gaseous Sc(NH2), name: amidoscandium by ωB97M-V//ωB97X-D3(BJ) -> GS spin multiplicity 1
gaseous Mo(SiH3O)(OH)I2 by ωB97M-V//ωB97X-D3(BJ) -> GS spin multiplicity 3
gaseous IrCl(CO)⁻, anion of: carbonylchloroiridium by ωB97M-V//ωB97X-D3(BJ) -> GS spin multiplicity 2
gaseous HfH2F⁺, cation of: fluorodihydridohafnium by ωB97M-V//ωB97X-D3(BJ) -> GS spin multiplicity 1